First-principles data

Crystal	Symmetry	Case	Functional	Remark	²⁷Al isotropic hyperfine coupling constant [MHz]	²⁷Al dipolar hyperfine coupling b (A∥ = a_iso + 2b) [MHz]
wurtzite aluminum nitride	P6_3mc	Hf substituting for Al adjacent to an Al-site vacancy (HfAl–VAl), charge -1, spin 1/2, about C1 symmetry, nucleus: Al with 4 N at 1.87 to 1.89 Å, 1.89 Å from the atom with the most spin	HSE06	the isotropic part lacks core polarization	-25.8	1.25
alpha-Al2O3	R-3c	interstitial Pt, charge -1, spin 1/2, about C1 symmetry, nucleus: Al with 5 O at 1.79 to 2.07 Å, 2.31 Å from the atom with the most spin	DD-PBE0 on HSE06 geometries	this charge is never the stable one; the isotropic part lacks core polarization	118	6.37